Computed values

Mn2PdO6 in Pnma was studied in r2SCAN+U, where its shear elastic modulus equals 71 GPa and its Young's modulus E equals 177 GPa.